Calculated properties

When Heusler TiNi2Ga (Fm-3m) is calculated with DFT-r2SCAN, the elastic constant C44 is 102.0 GPa, the Voigt-Reuss-Hill Poisson ratio ν_VRH is 0.352, the longitudinal wave speed c_L in a polycrystal is 5.807 km/s, the isotropic aggregate V_S is 2.773 km/s and the elastic Debye temperature θ_D is 400.9 K. When PdZn (Pmmn) is calculated with DFT-PBEsol, the isotropic aggregate V_S is 1.817 km/s and the elastic Debye temperature θ_D is 253.7 K. We ran DFT-r2SCAN on Cs2CuMnI5Cl (Fmm2) (spins up-up-down) and found that its largest atomic spin magnetic moment is 3.937 μB and its energy relative to the ferromagnetically initialized state is 10.96 meV per Mn atom. We ran DFT-PBEsol on Ba2Pd3Bi3 (Immm) and found that its mean density of states in a window of roughly ±0.4 eV centred on E_F is 0.388 states/eV per atom. We ran PBEsol+DMFT on Rh3PO7 (R3m) (on the lattice of Co3PO7) and found that its largest long-lived d-shell local moment in the paramagnetic state is 0.201 μB, its largest instantaneous d-shell magnetic moment is 1.303 μB and its ratio of the quasiparticle effective mass to the band mass is 1.283. When Pt3Ni4Cu (I4/mmm) (at 15 GPa) is calculated with DFT-r2SCAN (remark: doubtful), the net magnetic moment μ is 0.49 μB/atom. When γ-TiAl (P4/mmm) (+2.25% uniaxial strain along [110]) is calculated with EAM (force field) (remark: without LO-TO splitting), the ω_max(Γ) is 288 cm^-1. We ran DFT-r2SCAN on Pt2Si3 (P-3m1) and found that its lattice parameter a is 3.962 Å, its lattice parameter c is 5.881 Å, its D_calc is 9.854 g/cm3 and its mean distance to the closest neighbouring atom is 2.462 Å. When WPdNi6 (P4/mmm) is calculated with DFT-HSE06, the mean density of states in a window of roughly ±0.2 eV centred on E_F is 0.317 states/eV per atom. When Pd6Pt (C2/m) is calculated with DFT-r2SCAN, the mean density of states in a window of roughly ±0.2 eV centred on E_F is 2.000 states/eV per atom. When HfTa3Si2Ge2 (Pm) is calculated with PET-MAD-S 1.6 (machine-learned potential) (remark: without LO-TO splitting), the ω_max(Γ) is 474 cm^-1. When Cr5Mo4Fe (P4/mmm) is calculated with SevenNet-l3i5 (machine-learned potential), the mean atomic volume is 13.1 Å³ per atom. We ran DFT-r2SCAN on Fe2Al3Ga (C2) (on the lattice of Ru2Al3Ga) and found that its G_H is 71.01 GPa, its Hill-averaged Young's modulus is 174.3 GPa, its Voigt-Reuss-Hill Poisson ratio ν_VRH is 0.227, its longitudinal wave speed c_L in a polycrystal is 6.173 km/s and its isotropic aggregate V_S is 3.669 km/s. We ran r²SCAN+rVV10 on alpha-krypton(II) fluoride (at 4 GPa) (remark: doubtful) and found that its harmonic average of the effective mass of holes over crystal directions is 1.911 mₑ. When Ni2Cu4Al9 (P-3m1) is calculated with MS-PBEl, the mean density of states in a window of roughly ±0.4 eV centred on E_F is 0.236 states/eV per atom. We ran DFT-r2SCAN on NiAgCu6 (P2/m) (at 2.5 GPa) and found that its lattice parameter a is 4.399 Å, its cell length b is 2.599 Å, its lattice parameter c is 8.480 Å, its D_calc is 9.564 g/cm3, its mean distance to the closest neighbouring atom is 2.491 Å and its shortest Cu–neighbor distance in the first coordination shell is 2.446 Å. When TiRhCo2 (P4/mmm) is calculated with RPA@PBEsol (remark: doubtful: it includes the strain energy of another functional's geometry), the enthalpy of formation is -0.30 eV/atom. We ran rVV10 on BiSb3P4Se4 (P1) and found that its conduction-band effective mass is 0.19 mₑ. When LuGa2Al2 (I4/mmm) (+2% biaxial strain in the (001) plane) is calculated with WC, the calculated band gap is 0.00 eV. We ran CHGNet 0.3.0 (machine-learned potential) on Y2Pd2In (P4/mbm) and found that its G_H is 10.90 GPa, its Hill-averaged Young's modulus is 31.10 GPa, its elastic constant C11 is 81.27 GPa, its elastic constant C12 is 63.35 GPa, its elastic constant C13 is 65.91 GPa and its elastic constant C33 is 82.20 GPa. We ran DFT-HSE06 on BaYCo4P4 (P4/mmm) (at 3 GPa) and found that its mean atomic volume is 14.8 Å³ per atom. When Hf3AlN (Cmcm) is calculated with HISS, the calculated band gap is 0.00 eV. When Pd3Ag2Pb (Cmmm) is calculated with DFT-PBEsol, the bulk modulus B is 142 GPa. When ScCo2Ga2 (I4/mmm) is calculated with DFT-r2SCAN, the enthalpy of formation is -0.28 eV/atom. We ran DFT-r2SCAN on Fe3Ni (P2/m) and found that its mean density of states in a window of roughly ±0.2 eV centred on E_F is 0.588 states/eV per atom, its average Fermi velocity is 4.150 10⁵ m/s, its spin polarization near the Fermi level is -56.82 % and its largest atomic spin magnetic moment is 2.805 μB. When Ti5S6Te4 (P3m1) is calculated with r²SCAN+rVV10, the calculated band gap is 0.00 eV. We ran DFT-PBEsol on Ca2GeS4 (P21/m) (+1.2% uniaxial strain along [001]) and found that its mean atomic volume is 22.3 Å³ per atom. When HgPtF6 (R-3) is calculated with DFT-HSE06, the calculated direct band gap is 3.847 eV and the median optical transition energy is 8.575 eV. We ran DFT-PBEsol on Pb2Cd2SeTe3 (I4/mmm) and found that its mean atomic volume is 28.9 Å³ per atom. When Sb3As5O14 (P-1) is calculated with SevenNet-l3i5+D3(BJ) (machine-learned potential), the bulk modulus B is 31 GPa. When a two-dimensional (2D) nanosheet of MgI2 (magnesium diiodide) is calculated with DFT (LDA), the conduction-band effective mass is 0.37 mₑ. When KH2PO3S (Cm) is calculated with GW (G0W0 from PBE), the calculated band gap is 7.37 eV.